* α-quartz SiO₂, silicon-site tin (SnSi): r²SCAN QTAIM charge of the Sn atom with the defect in the 0 charge state 2.59 e, QTAIM charge of the Sn atom with the defect in the -1 charge state 1.99 e, QTAIM charge of the Sn atom with the defect in the -2 charge state 1.46 e
* transition state of the gas-phase reaction Si(CH3)3(N(CH3)2) + Si(NH2)4 → Si(CH3)3(NHSi(NH2)3) + HN(CH3)2, singlet path; second reactant: a molecular model of an amino group; surface modeled: silicon nitride: ωB97X-D3(BJ) Si···N separation in the bond undergoing cleavage 1.90 Å, MBO(Si–N) for the breaking bond 0.74, H···N separation in the bond undergoing cleavage 1.51 Å, MBO(H–N) for the breaking bond 0.29, length of the forming Si–N bond 2.34 Å, Mayer bond order of the developing silicon–nitrogen bond 0.41